Calculated properties

formula; space group; case; theory; remark; result
dissociation step *Zn(C₂H₅)₂Cl → *Zn(C₂H₅)Cl + *C₂H₅ on the (0001) facet of Ru; -; -; RPBE//rev-vdW-DF2; "a reactant or product has no intact minimum; further bonds break past the saddle; the top lies below the separated reactants or products"; reaction barrier measured from the adsorbed reactant -0.04 eV
wurtzite-type AlN with B substituting 16.7% of the cations in c-axis-oriented columns; -; unstressed, Al₄₀B₈N₄₈ simulation cell, collective (uniform) polarization switching through a layered hexagonal intermediate structure; r²SCAN+rVV10; "this method missed its lab check; real films switch at far lower fields"; "intrinsic coercive field from max. dE/dP along the path, forward switching 38.7 MV/cm; Ec,int from the path's maximum slope, backward direction 38.7 MV/cm"
a-HfO₂ between two TiN(001) contacts (5.2 extra O/nm²); -; "Hf atom (bonded to 6 O at 1.96 to 2.54 Å; 2.6 Å from the defect's centre; 5.5 Å into the amorphous HfO2 from the electrode's outer plane) at an O vacancy (4.2 Å into the amorphous HfO2 from the electrode's outer plane) in a stack"; PBEsol ΔSCF on r²SCAN geometries; "atoms' shifts narrowly missed their lab check; one small model of the interface; the stack has a lower, rebuilt form; includes a wider rearrangement of the stack; atoms move off their sites; the defect has rebonded away from its first site; the oxide's binding energies are probably too high"; Fermi-referenced Hf 4f binding energy of the solid minus the vacuum-referenced value for HfF₄ gas -8.60 eV
amorphous-phase In₂O₃; -; "In atom (bonded to 5 O; 2.42 Å from the defect) at interstitial H (charge -1; as a hydroxyl; nearest metals In at 2.2 Å, In at 2.4 Å, In at 2.5 Å, In at 3.0 Å and In at 3.4 Å)"; r2SCAN; "such values missed their lab check, which had only other elements; a learned potential made the glass; it may ionize in a larger cell; metals trap two of the electrons, and in HSE06 such forms are almost never as stable as charge +1"; "indium-115 quadrupolar coupling C_Q -246 MHz; EFG tensor asymmetry 0.66"
H diffusion along the Σ9 (114)[1-10] symmetric tilt grain boundary in bcc Mo; -; -; PBEsol; the same calculation in r2SCAN missed its lab check; energy change on segregation from the lowest-energy site in bulk Mo (negative if energetically favourable) -0.97 eV
slab model of the orthorhombic Pca21 HfO₂ (011) surface (free-standing, 8 cation layers); -; polar axis ∥ c, biaxial strain ε = +3%, uncapped, P+ and P− faces as in the as-cut film; r²SCAN+rVV10; "not checked against measurements; the film left that phase as it relaxed, and what it became depends on the search"; "surface excess stress per side of the slab, parallel to the 5.38 Å cell axis (negative if compressive) -6.21 N/m; surface excess stress per side of the slab, at right angles to the 5.38 Å cell axis (negative if compressive) 7.98 N/m; magnitude of the excess shear stress per face along the 5.38 Å cell edge 0.01 N/m"
α-cristobalite SiO₂ (101) with silanol number αOH = 4.9 nm⁻² (single silanols); -; "Cl atom (in Cl2HHfS; bonded to Hf; one of 2 alike) of the adsorbed product of the step O-HfCl3* + H2S → O-HfCl2(SH)* + HCl (earlier: HfCl4 binds at O-H and loses Cl as HCl), surface coverage 0.61 nm⁻²"; r²SCAN on r²SCAN+rVV10 geometries; the product may have lower forms; "Bader charge on Cl in the ground state -0.59 e; final-state Bader charge of Cl, including the core-hole charge 0.12 e; gain in QTAIM electron population of the adsorbate due to the core hole (exaggerates the charge transfer) 0.15; peak-to-peak variation of the initial-state chlorine 2p3/2 shift among like atoms 0.28 eV"
shorted SrMoO₃(001)/PbTiO₃(001)/SrMoO₃(001) MFM stack (tetragonal P4mm ferroelectric, SrO electrode termination); -; 17 cation planes with TiO₂ outermost, SrMoO₃ (Pm-3m perovskite) strained to the film's in-plane cell, sharp-interface monodomain model; TASK on r²SCAN+rVV10 geometries; "the same calculation in r2SCAN+rVV10 missed its lab check; sensitive to the k-mesh; carriers spilled into the film in r2SCAN+rVV10, so barriers and fields reflect a pinned band edge, not the interface; includes any change in the interface's bonding"; change in electron barrier height on polarisation reversal (pointing away from the electrode minus towards it) 1.31 eV
a stack of Si3N4 on Si(001); -; interface 2; HSE06; "one small model of the interface; this method missed its lab check"; "valence band offset, E_VBM(Si) − E_VBM(a-Si₃N₄) 1.43 eV; ΔEC = EC(a-Si₃N₄) − EC(Si) 1.88 eV"
elemental tantalum (Ta); Im3̄m; Cl hopping between interstitial positions; r²SCAN + harmonic transition-state theory; "not checked against measurements; most of the impurity would be trapped at vacancies, so a measured diffusivity would be lower"; "log10 of the diffusion coefficient in m²/s at 100 °C -21.6; log10 of the diffusion coefficient in m²/s at 400 °C -15.0; log10 of the diffusion coefficient in m²/s at 800 °C -12.0; diffusion Ea (local Arrhenius slope, 400 °C) 1.09 eV; base-10 logarithm of the Arrhenius prefactor for diffusion in m²/s at 400 °C -6.8"
w-AlN:In with In at 33.3% of cation sites; -; (0001) film, -3% biaxial strain, one Al₃₂In₁₆N₄₈ SQS; r²SCAN+rVV10; -; "mean Bader charge on Al atoms 2.50 e; mean Bader charge on In atoms 1.55 e; mean Bader charge on N atoms -2.18 e"
Ruddlesden-Popper Ba2ZrO4; -; (001) film at -2% biaxial strain, space group Cmce, the ideal Ruddlesden-Popper cell's axes a ≤ b; LDA; "the same calculation in r2SCAN+rVV10 missed its lab check; r2SCAN+rVV10 missed a lab check of how strain shifts anatase's soft mode"; "soft-mode frequency along the a axis 116 1/cm; soft-mode frequency along the b axis 116 1/cm; c-axis soft-mode frequency 160 1/cm; relative contribution of the soft mode to the lattice dielectric constant along a 0.28; fractional soft-mode contribution to ε_ion along b 0.28; proportion of the ionic dielectric response along c arising from the soft phonon 0.50"